Compound; Space group; System; Method; Result
IrPd2Sn4; -; (10-11) film, about 11 Å thick (on the ordered crystal's own axes), with Ga for the outermost Sn; DFT (LDA); average DOS within approximately ±0.2 eV of the Fermi level 0.384 states/eV per atom
NiCu (10-10); P6_3/mmc; 4.3 Å thick film; DFT (LDA); "average DOS within approximately ±0.2 eV of the Fermi level 1.227 states/eV per atom; spin polarisation in the vicinity of the Fermi level -52.49 %; highest spin magnetic moment among all atomic sites 0.406 Bohr magnetons"